{"compound": "Na4ZnAs2", "space_group": "R-3m", "system": "(0001) biaxial strain, ε = -1.6%", "method": "r2SCAN0", "computed band gap [eV]": 2.11}
{"compound": "ordered In0.8Al0.2P0.2As0.8", "space_group": "Imm2", "system": "+3% strain along the [100] axis, no transverse cell relaxation", "method": "HSE06", "computed band gap [eV]": 0.70}
{"compound": "YGa2AlN4", "space_group": "Pmm2", "method": "HSE06", "computed band gap [eV]": 2.77}
{"compound": "ordered In0.25Ga0.25Sc0.5N", "space_group": "R3m", "method": "HSE06", "computed band gap [eV]": 2.35}
{"compound": "Sc2PtPd", "space_group": "Fm-3m", "method": "SG4", "computed band gap [eV]": 0.00}
{"compound": "antifluorite Li2S", "space_group": "Fm-3m", "method": "LDA (VWN)", "computed band gap [eV]": 3.17}
{"compound": "CN6O", "space_group": "Pnma", "system": "at 4 GPa", "method": "HSE06+D3(BJ)", "computed band gap [eV]": 4.78}
{"compound": "barium zincate (BaZnO2)", "space_group": "Cmcm", "method": "r²SCAN", "computed band gap [eV]": 2.82}
{"compound": "Rb4IrO4", "space_group": "C2/m", "method": "SCAN0", "computed band gap [eV]": 3.57}
{"compound": "SrPd2In5", "space_group": "C2/m", "system": "in the SrCu2In5 lattice", "method": "HSE03", "computed band gap [eV]": 0.00}
{"compound": "GaB2P3", "space_group": "P3m1", "system": "(0001) biaxial strain, ε = -0.8%", "method": "r2SCANh", "computed band gap [eV]": 0.65}
{"compound": "Ru2CuNi", "space_group": "P4mm", "system": "in the Ru2PtNi lattice", "method": "HSE06", "computed band gap [eV]": 0.00}
{"compound": "BaSiF6", "space_group": "Fm-3m", "system": "+3% biaxial strain in the (001) plane", "method": "HSE06", "computed band gap [eV]": 8.75}
{"compound": "ordered Sr0.5Ca0.5IrSi", "space_group": "P4mm", "method": "HSE06", "computed band gap [eV]": 0.00}
{"compound": "VZr3Ti2N6", "space_group": "P-3m1", "method": "HSE06", "computed band gap [eV]": 0.00}
{"compound": "Pb3ZnSTe3", "space_group": "Amm2", "method": "GGA-PBEsol", "computed band gap [eV]": 0.56}